First-principles data

Th5Ge4As [Immm, #71] was studied in r2SCAN meta-GGA, where its modulus of rigidity equals 53 GPa and its modulus of elasticity in tension equals 135 GPa.

Within r2SCAN meta-GGA, Sc2SiS [I41/amd, #141] is found to have a modulus of rigidity of 58 GPa and a modulus of elasticity in tension of 143 GPa.

Nb2Te [C2/m, #12] was studied in r2SCAN meta-GGA, where its modulus of rigidity equals 54 GPa and its modulus of elasticity in tension equals 138 GPa.

KNi3(PO4)(P2O7) [P21/c] was studied in r²SCAN+U, where its modulus of rigidity equals 51 GPa and its modulus of elasticity in tension equals 128 GPa.

Within r²SCAN+U, Na3Cu2FeO6 [C2/m] is found to have a modulus of rigidity of 79 GPa.

Within r²SCAN+rVV10, AlMg2AgSe4 [I-42m, #121] is found to have a modulus of rigidity of 17 GPa and a modulus of elasticity in tension of 47 GPa.

In the lab, As2Se3 (amorphous) shows a shear modulus of 7.1 GPa (ultrasonic sound velocity). In the lab, As2Se3 (amorphous, glass) shows a Young's modulus of 18.3 GPa. As2Se3 [R-3m, #166] was studied in r²SCAN+D4, where its modulus of rigidity equals 24 GPa and its modulus of elasticity in tension equals 60 GPa.

Within r2SCAN meta-GGA, Ba7As3 [P63mc] is found to have a modulus of rigidity of 11 GPa and a modulus of elasticity in tension of 28 GPa.